Crystal & Symmetry & System & Functional & Remark & Result & observed \\
\hline
rhombohedral gallium(II) sulfide & R-3m, no. 166 & point defect Ir(S), 1 of 14 replaced & PET-OMat-S (machine-learned potential) & doubtful: it includes the strain energy of another functional's geometry & substitution energy 3.47 eV & - \\
La5PSe4 & I4/mmm & - & PET-MAD-S 1.6 (machine-learned potential) & - & volume 28.2 Å³ per atom & - \\
(11-20)-oriented rhombohedral CoFe4Mn2 surface & R3m, no. 160 & d_slab = 3.6 Å & MEAM (force field) & - & surface energy 2.10 J/m² & - \\
MoSn5 & I4/mcm & (100) surface, 3.6 Å film & HSE06 & - & density of states within about 0.2 eV of the Fermi level 0.641 states/eV per atom & - \\
hexagonal Pb3Sn5Ru & P-62m, no. 189 & - & r²SCAN & - & density 9.154 g/cm³; mean distance to the nearest neighbour 2.936 Å; lattice constant a 8.004 Å; lattice constant c 4.304 Å; mean distance from Sn to its nearest neighbour 2.964 Å; mean distance from Pb to its nearest neighbour 2.925 Å & - \\
hexagonal Nb2CN & P-6m2, no. 187 & neutral point defect N(C), cell size N_atoms = 32 & PBEsol & - & density of states within about 0.4 eV of the Fermi level 0.374 states/eV per atom & - \\
(1 0 1)-oriented tetragonal AlIr4 surface & I4/m, no. 87 & d_slab = 9.7 Å & SevenNet-l3i5 (machine-learned potential) & - & surface energy 2.66 J/m² & - \\
tetragonal In2Ca4O & I41/amd, no. 141 & - & BEEF-vdW & doubtful: it includes the strain energy of another functional's geometry & formation energy -1.12 eV per atom & - \\
orthorhombic Ti4BN2 & Cmcm, no. 63 & point defect As(N), 1 of 12 replaced & r²SCAN & - & density of states within about 0.4 eV of the Fermi level 0.454 states/eV per atom & - \\
hexagonal perovskite Ta4Ba5O15 & - & point defect Sc(Ta) (3-fold site), 1 of 4 replaced & SCAN & - & net spin moment of the cell 2 μB; largest spin moment on one atom 0.560 μB & - \\
(0 1 0)-oriented monoclinic Hf2Te3 surface & P21/m, no. 11 & d_slab = 9.7 Å & HSE06 & - & calculated band gap 0.00 eV & - \\
RuTaZr & - & (110) film, ≈11 Å thick, Ru → Fe substitution at the outermost Ru sites & LDA & - & work function 3.59 eV & - \\
rhombohedral PbGe2Br6 & R-3m, no. 166 & neutral point defect Ge(Pb), cell size N_atoms = 36 & evGW0@PBEsol & doubtful: the cells may differ in a second way, such as a distortion that only some of them made, so their differences needn't come from the stated change & calculated widest gap near the Fermi level 3.223 eV; calculated gap between filled and empty levels 3.223 eV & - \\
K2HgSnSe4 & I-42m & (001) surface, 10.4 Å film & vdW-DF-cx & - & ionization potential 5.44 eV & - \\
orthorhombic Zn3AgRh2 & Cmmm, no. 65 & neutral point defect V(Ag), cell size N_atoms = 24 & HSE06 & - & density of states within about 0.4 eV of the Fermi level 0.181 states/eV per atom & - \\
trigonal Ag7Co9 & P3m1, no. 156 & - & LDA & doubtful: it includes the strain energy of another functional's geometry & formation energy 0.31 eV per atom & - \\
Mg6AuZn & I4/mmm & - & PBEsol & - & volume 19.8 Å³ per atom & - \\
monoclinic Sn2Mg5SrO & Cm, no. 8 & - & PBEsol & - & density of states within about 0.4 eV of the Fermi level 0.304 states/eV per atom; shear modulus (Hill average) 10.13 GPa; Young's modulus (Hill average) 28.35 GPa; highest zone-centre vibration of the computed cell 317.9 cm⁻¹; energy of mixing from Sr6Sn2O and Mg6Sn2O in the P-3m1 structure 41.77 meV/atom; Poisson's ratio (Hill average) 0.399 & - \\
rhombohedral GaZn8Au6 & R-3, no. 148 & - & PET-OMAD-S (machine-learned potential) & - & shear modulus (Hill average) 27.69 GPa; Young's modulus (Hill average) 76.56 GPa; elastic constant C11 143.4 GPa; elastic constant C12 89.66 GPa; elastic constant C13 83.06 GPa; elastic constant C33 182.7 GPa & - \\
rhombohedral CuY2Mg3 & R-3m, no. 166 & neutral point defect V(Y), 24-atom cell, μ_i = μ_i(pure element) & PBEsol & - & formation energy 1.70 eV & - \\
(0001)-oriented rhombohedral Ga8Ni6Mg surface & R-3, no. 148 & d_slab = 9.6 Å & HSE06 & - & work function 4.48 eV & - \\
monoclinic Ni6Pt6CoFe & Cm, no. 8 & - & r²SCAN & - & calculated band gap 0.00 eV & - \\
tetragonal Zn2Ir2B & P4/mbm, no. 127 & - & PET-OMat-S (machine-learned potential) & - & bulk modulus 188 GPa & - \\
(1 1 0)-oriented cubic SnNiPdTi surface & F-43m, no. 216 & d_slab = 4.4 Å & r2SCAN+rVV10 & - & density of states within about 0.2 eV of the Fermi level 0.893 states/eV per atom & - \\
(0 0 1)-oriented monoclinic InMoO4 surface & P21/c, no. 14 & d_slab = 7.3 Å & TASK & - & net magnetic moment 0.00 μB per atom & - \\
(10-10)-oriented hexagonal GaHf6Sb2 surface & P-62m, no. 189 & d_slab = 19.4 Å & optB86b-vdW & - & density of states within about 0.2 eV of the Fermi level 0.731 states/eV per atom & - \\
copper & - & point defect Mn(Cu), doped with 6.25% manganese & SCAN+rVV10 & - & density of states within about 0.4 eV of the Fermi level 0.317 states/eV per atom; spin polarisation near the Fermi level -10.82 %; net spin moment of the cell 4.284 μB; largest spin moment on one atom 3.982 μB & - \\
cubic BiPdS & P213, no. 198 & - & PBEsol & - & density of states within about 0.4 eV of the Fermi level 0.415 states/eV per atom & - \\
tetragonal AlGaPd & I4mm, no. 107 & point defect Sn(Ga), 1 of 9 replaced & PET-MAD-S 1.6 (machine-learned potential) & - & substitution energy 1.11 eV & - \\
zinc telluride & - & point defect Ga(Zn), doped with 12.5% gallium & LDA & - & calculated widest gap near the Fermi level 0.325 eV; calculated gap between filled and empty levels 0.000 eV & undoped ZnTe (cubic, F-43m): band gap 2.26 eV (300 K) \\
trigonal Nb8CN3 & P-3m1, no. 164 & neutral point defect V(N) (site 1 of 2), cell size N_atoms = 48 & r2SCAN+SOC & - & density of states within about 0.4 eV of the Fermi level 0.496 states/eV per atom & - \\
monoclinic Pb2RuSrO6 & P21/c, no. 14 & - & mBEEF & - & net magnetic moment 0.20 μB per atom & - \\